Task: estimate the r2SCAN+rVV10//rev-vdW-DF2 result for the elementary step CH₃OH* → CH₃O* + H* on O-covered Ru(101̄5) with 8.9 preadsorbed O atoms per nm² (surface cell area 1.35 nm²) (remark: the same calculation in rev-vdW-DF2 missed its lab check on clean surfaces' barriers; the layer rearranges into a higher form than its reference, and a lower one may exist; the search may have missed a lower arrangement of the layer).
Answer: intrinsic activation energy of the surface step, from the adsorbed reactant 1.63 eV, reverse activation barrier from the separately adsorbed products 1.33 eV and E_TS(covered) − E_TS(clean), both relative to the gas phase 1.07 eV

Task: estimate the rev-vdW-DF2 result for the surface reaction CH₃CH₂OH(ad) → CH₂CH₂OH(ad) + H(ad) on ethylbenzene-modified Mo(110) (1.7 molecules nm⁻²) (1.75 nm² cell, PhEt: ethylbenzene) (remark: this method missed its lab check on clean surfaces' barriers; the search may have missed a lower arrangement of the layer).
Answer: intrinsic activation energy of the surface step, from the adsorbed reactant 0.70 eV and reverse activation barrier from the separately adsorbed products 1.18 eV

Q: What does r2SCAN+rVV10//rev-vdW-DF2 give for the reaction SiHCl3* → SiCl3* + H* on Si-terminated C54-TiSi2(111) precovered with 3.9 (Cp) per nm² (1.82 nm² cell) (remark: the same calculation in rev-vdW-DF2 missed its lab check on clean surfaces' barriers; the layer has a lower arrangement that the search missed; DFT didn't follow the whole path; the saddle is mainly another motion than the bond's breaking)?
A: The intrinsic activation energy of the surface step, from the adsorbed reactant is 1.90 eV and the energy of the activated complex relative to the reactant in the gas phase is 1.49 eV.

Task: estimate the rev-vdW-DF2 result for the dissociation of SiHCl₃* into SiCl₃* and H* on the Si-terminated (112) surface of tetragonal MoSi₂ precovered with 16.9 Si/nm² (surface cell area 1.24 nm²) (remark: this method missed its lab check on clean surfaces' barriers; the surface itself rearranges; the layer rearranges into a lower form than its reference; the layer has a lower arrangement that the search missed; counts from the reactant's rearranged layer).
Answer: intrinsic activation energy of the surface step, from the adsorbed reactant 0.36 eV

Task: estimate the RPBE//rev-vdW-DF2 result for the reaction Al(CH3O)(CH3)2* → Al(CH3)2* + CH3O* on Al-terminated D023-ZrAl3(110).
Answer: intrinsic activation energy of the surface step, from the adsorbed reactant 0.61 eV and energy of the activated complex relative to the reactant in the gas phase -0.35 eV

Task: estimate the RPBE//rev-vdW-DF2 result for the reaction CH2CH(O)CCH* → CHCCH(CH)O* + H* on Ir(100).
Answer: intrinsic activation energy of the surface step, from the adsorbed reactant 0.50 eV

Q: What does rev-vdW-DF2 give for the dissociation of adsorbed N₂H₄ into NH₂NH* and H* on Rh(111) bearing 1.3 hexafluoroacetylacetonate per nm² (1.57 nm² cell, hfac: hexafluoroacetylacetonate) (remark: this method missed its lab check on clean surfaces' barriers)?
A: The intrinsic activation energy of the surface step, from the adsorbed reactant is 1.08 eV and the reverse activation barrier from the separately adsorbed products is 1.20 eV.

Q: What does r2SCAN+rVV10//rev-vdW-DF2 give for the reaction Al(CH3CH(CH2)CH3)I2* → Al(CH3CH(CH2)CH3)I* + I* on Al/Cu-terminated θ-CuAl2(101) (remark: the same calculation in rev-vdW-DF2 missed its lab check)?
A: The intrinsic activation energy of the surface step, from the adsorbed reactant is 0.00 eV and the energy of the activated complex relative to the reactant in the gas phase is -2.17 eV.